Calculated properties

revM11 gives CoPtF6 [R-3] (+1.6% biaxial strain in the (10-10) plane) a computed band gap Eg of 10.10 eV.
DFT-HSE06 predicts that Rb4KAgTe2H2 [I4/mmm] has a computed band gap Eg of 1.53 eV.
optB88-vdW gives LuScIn4S8 [C2/m, no. 12] (-3% (010) biaxial strain, out-of-plane dimension fixed) a computed band gap Eg of 0.00 eV.
rMS-RPBEl predicts that BaSrPd2Ga2Sn4 [Amm2, no. 38] has a computed band gap Eg of 0.00 eV.
HSE06+D3(BJ) gives ordered In0.5Ga0.5Se [Cm, no. 8] a computed band gap Eg of 1.46 eV.
r²SCANh gives Al2BP3 [I-4m2] (+6.75% shear strain between [001] and [110]) a computed band gap Eg of 1.38 eV.
DFT-HSE06 gives Pt2AuCu [P4mm] a computed band gap Eg of 0.00 eV.
DFT-PBEsol predicts that ordered Hg0.75Zn0.25Te [Pm, no. 6] (-1.2% axial strain in the [100] direction) has a computed band gap Eg of 0.00 eV.